Simulation summary

With a learned potential, harmonic, on a structure that the potential relaxed and DFT didn't, we obtain for orthorhombic KCa₄B₃O₉ (Amm2) a lowest Γ-point optical phonon frequency from a machine-learned potential (negative if imaginary) of 52 cm^-1, a highest zone-centre mode wavenumber from an ML force field neglecting LO/TO splitting of 1351 cm^-1, a phonon ω_min over cell-doubling q (ML potential, < 0 if imaginary) of 28 cm^-1, an imaginary soft-mode frequency from an ML potential (most negative value, 0 if none) of 0 cm^-1, an upper limit of the phonon spectrum predicted by an ML potential of 1453 cm^-1 and an average vibrational frequency calculated with a machine-learned force field of 468 cm^-1.